DFT results

Q: What does B3LYP-D4/C-PCM give for the fourth transition state in the aqueous oxidation of the Ge-Ge bond of GeF3-GeH3 (a cluster model of germanium) by peracetic acid (3 further explicit waters, etchant at 1 mol/L, multistep oxidation; at this point: Ge-O forms, Ge-O breaks, O-O breaks and H transfer)?
A: The length of the Ge–Ge bond to the leaving group is 4.377 Å, the imaginary frequency (absolute value) is 462 cm-1, the Ge-O distance (forming bond) is 2.335 Å and the attack angle relative to the bond to the leaving group is 58 °.

Q: What does optB88-vdW//r2SCAN+rVV10 give for PH3 adsorbed on bare Si(100), with buckled dimers (p(2×2)) (1.18 nm² cell) (remark: not checked against measurements)?
A: The molecular adsorption energy (negative if bound) is -1.15 eV.

Q: What does HISS give for F on O's site in amorphous InGaZnO4 of low density (4.75 g/cm³) (at an O site originally bonded to Ga at 1.83 Å, Zn at 2.00 Å, In at 2.06 Å) (remark: a learned potential made the glass; not checked against measurements; one site in one model)?
A: The ΔE$_{rxn}$ of O vacancy filling (½F$_{2}$ reference, charge 0 → +1, E$_{F}$ = E$_{C}$, negative when favored) is -4.08 eV and the ΔE$_{rxn}$ of O vacancy filling (½F$_{2}$ reference, charge +2 → +1, E$_{F}$ = E$_{C}$, negative when favored) is -5.35 eV.

Q: What does DFT-HSE06 give for the (Ge$_{Si}$ + N$_{O}$) complex in α-quartz SiO$_{2}$ (charge 0, spin 1/2, about C1 symmetry, nucleus: Si with 3 O at 1.60 to 1.61 Å and 1 N at 1.71 Å, 1.71 Å from the atom with the most spin) (remark: the isotropic part lacks core polarization)?
A: The A$_{iso}$(²⁹Si) is 38.1 MHz and the axial spin-dipolar term b of the ²⁹Si A-tensor (A∥ = a$_{iso}$ + 2b) is 0.69 MHz.

Task: estimate the DFT-r2SCAN result for Ni impurity at the Σ9 (221)[1$\bar{1}$0] symmetric tilt grain boundary in face-centered cubic Ag (substituting on the most open Ag site, one solute atom per 0.76 nm²) (remark: this method missed its lab check).
Answer: segregation energy relative to a substitutional site in bulk Ag (negative = favorable segregation) 0.03 eV

Q: What does ωB97M-V//ωB97X-D3(BJ) give for the production of OH⁻ plus RuO(OH) by dissociative attachment of a free electron to vapor-phase RuO(OH)$_{2}$ (remark: not checked against measurements; a ground state's spin is unsure)?
A: The E$_{th}$ (thermochemical, 0 K) is 1.57 eV.

Task: estimate the HSE06 ΔSCF on r2SCAN+rVV10 geometries result for a surface Al atom (bonded to 3 N, and to F of the adsorbate; 0.1 Å above the adsorbate-free surface's top heavy atom) beside reacted CF2 (split into CF (on Al and N) and F (on Al)) on clean AlN(10$\bar{1}$0) surface (coverage 1.08 per nm²) (remark: its lab check passed, but had no case like this; its calibration, in a metal, may not carry over; other products may be lower).
Answer: Al 2p3/2 BE (vs. E$_{vac}$ of the adsorbate-free surface, one-point calibration to experiment) 78.32 eV

Task: estimate the r2SCAN+rVV10 result for a Si atom (in C3H9Si; bonded to 3 C, and to O of the surface) of the adsorbed product of the step O-H* + SiMe3(NMe2) → O-SiMe3* + HNMe2 on hydroxylated (111) surface of bixbyite-type Y$_{2}$O$_{3}$ with a bridging OH coverage of 3.1 nm⁻² (coverage 0.52 per nm²) (remark: the product may have lower forms).
Answer: shortest Si–C bond 1.87 Å, longest Si–C bond length 1.89 Å, Si(adsorbate)-O(surface) bond distance 1.63 Å and height relative to the topmost heavy atom of the surface before adsorption 1.5 Å

Task: estimate the PBEsol ΔSCF on r2SCAN+rVV10 geometries result for an N atom (in C6H18N3Ti; bonded to 2 C and Ti) of the adsorbed product of the step Ti(NMe2)4 → Ti(NMe2)3* + NMe2* on clean W(110) surface (coverage 0.88 per nm²) (remark: not checked against measurements; the product may have lower forms).
Answer: ΔBE(N 1s) relative to N bound to 2 C and Ti in TDMAT vapor, with the surface's pre-adsorption work function φ added -0.16 eV

Q: What does ωB97M-V/C-PCM//B3LYP-D4 give for aqueous-phase Si–N bond cleavage by H2O in the silicon nitride model cluster Si(OH)₃-NHSi(OH)₃ (3 further explicit waters, in pure water, associative path) (remark: this method missed its lab check)?
A: The Gibbs free energy change from the separated reactants to the product complex at 25 °C is -27.6 kJ mol⁻¹.

Task: estimate the DFT-r2SCAN result for the (Va$_{Zr}$ + H$_{i}$) complex in HfZrO$_{4}$ in Pc, #7 (polar orthorhombic phase, Hf and Zr in alternate (001) planes, charge -3).
Answer: Bader charge of one O atom 1.5 Å from the defect center -1.38 e, Bader charge of one O atom 2.2 Å from the defect center -1.25 e, average net Bader charge of 2 oxygen atoms at a distance of 2.5 Å from the defect centre -1.27 e, Bader charge of one O atom 2.6 Å from the defect center -1.25 e, Bader charge of one O atom 2.7 Å from the defect center -1.29 e and Bader charge of one O atom 2.9 Å from the defect center -1.28 e

Q: What does LAK on r2SCAN geometries give for a Ga atom (neighbours O at 1.80, 1.83 and 1.89 Å; nearest metal Ga at 2.67 Å; 1.67 Å from the defect) with the most spin in its sphere at an O vacancy (charge +1; the missing O was bonded to 2 Ga and 1 Zn; nearest metals Ga at 1.4 Å, Ga at 1.7 Å, Zn at 2.6 Å, Zn at 3.1 Å and Zn at 3.2 Å) in amorphous Ga-Zn oxide (Ga:Zn = 1:5) (remark: not checked against measurements; a learned potential made the glass; the structure isn't a minimum in HSE06; the isotropic part lacks core polarization; this form is never the stable one in HSE06)?
A: The ⁶⁹Ga isotropic hyperfine coupling constant is 787 MHz, the principal value of A(⁶⁹Ga) with the smallest magnitude is 719 MHz, the ⁶⁹Ga hyperfine principal value (intermediate in magnitude) is 720 MHz and the principal ⁶⁹Ga hyperfine coupling constant of largest magnitude is 922 MHz.

Task: estimate the PBEsol on rescaled r2SCAN geometries result for an excess fluorine atom in a-TiSi (in one cell, at the most stable site, with nearby atoms Ti 1.98, Ti 2.12, Ti 2.20, Ti 2.26 Å away, without zero-point energy) (remark: not checked against measurements; a most stable site has a host atom moved to another place, and a lower one may have been missed; a learned potential made the glass).
Answer: solution energy per atom at the most stable site relative to F$_{2}$ gas -2.80 eV

Q: What does detailed balance with unit sticking on optB88-vdW//rev-vdW-DF2 give for the MoF$_{3}$ adsorbate on Mo(111) (remark: the same calculation in rev-vdW-DF2 missed its lab check on binding energies)?
A: The base-10 logarithm of the desorption rate constant in s⁻¹ at 200 °C is -45.6, the base-10 logarithm of the desorption rate constant in s⁻¹ at 300 °C is -34.5 and the base-10 logarithm of the desorption rate constant in s⁻¹ at 400 °C is -26.7.

Task: estimate the LAK on r2SCAN geometries result for a Ga atom (bonded to 5 O; 3.23 Å from the defect) at interstitial H (charge -1; as H on metal; nearest metals Ga at 1.5 Å, Ga at 2.9 Å, Ga at 2.9 Å, Ga at 3.0 Å and Ga at 3.0 Å) in amorphous Ga$_{2}$O$_{3}$ (remark: such values missed their lab check; a learned potential made the glass; usually not the lowest form at this charge; includes a lasting rearrangement of the glass).
Answer: ⁷¹Ga quadrupolar coupling constant C_Q 15.9 MHz

Task: estimate the r2SCAN+rVV10 result for the reaction O-H* + HfCp2Cl2 → O-Hf(C5H5)2Cl* + HCl (HfCp2Cl2 = dichlorobis(cyclopentadienyl)hafnium) at a full inhibitor layer of aniline (bound by aniline + OH* → C6H6N* + H2O; 4.2 per nm²), less one molecule per cell, on amorphous HfO$_{2}$ with 6.7 OH per 100 Å² of surface (1.19 nm² cell) (remark: not checked against measurements; from a constrained structure, not a true saddle; one patch of a glass that a learned potential made).
Answer: ΔE‡ relative to the separated reactants 0.87 eV, E$_{a}$ from the adsorbed state 1.78 eV and shift of the transition-state energy by the inhibitor, inhibited less uninhibited surface, each at its best site 1.43 eV